DFT results

MnPd (#221), lattice fixed to that of MnHg by DFT (LDA) -> total magnetic moment per atom 0.0 μB/atom
CoFe (#35), +4.5% equibiaxial strain in (010), other strain components zero by WC -> total magnetic moment per atom 2.2 μB/atom; vs experimental value: unstrained CoFe (Pm-3m): saturation moment per atom = 2.4 μB (nearly complete atomic order)